Formula  Space group  System  Method  Result
Ti5Nb4  Fmmm, No. 69  -  r2SCAN meta-GGA  average DOS within approximately ±0.4 eV of the Fermi level 1.585 states/eV per atom
Y2Se3 (yttrium(III) selenide)  Fddd, No. 70  (001) facet, 6.0 Å film  r2SCAN meta-GGA  ionization energy 5.21 eV